First-principles data

## cubic diamond (carbon), Pd$_{\mathrm{C}}$
r²SCAN results
remark: this charge state isn't settled
Bader charge of the Pd atom in charge state 0: 0.49 e
Bader charge of the Pd atom in charge state -1: 0.36 e

## beta-trisilicon tetranitride, Pd$_{\mathrm{Si}}$
r²SCAN results
Bader charge of the Pd atom in charge state +2: 1.17 e
Bader charge of the Pd atom in charge state +1: 1.12 e
Bader charge of the Pd atom in charge state -3: 0.28 e
Bader charge of the Pd atom in charge state -4: -0.14 e